First-principles data

Crystal; Symmetry; Case; Theory; Remark; Result
CdBiAs; P3m1; -; MACE-MPA-0 (machine-learned potential); -; average volume per atom 28.1 Å3/atom
WMoIrCo; Pmmm; biaxial ε_∥ = -1.2%, (001) plane; PET-OMat-S (machine-learned potential); without LO-TO splitting; maximum zone-center phonon frequency (no LO-TO splitting) 220 1/cm
CsZn2; Imma; -; TASK; -; electronic density of states near the Fermi level (within about 0.2 eV) 0.385 states/eV per atom
Ta4NbTiC3; P3m1; -; MACE-MPA-0 (machine-learned potential); -; bulk modulus 249 GPa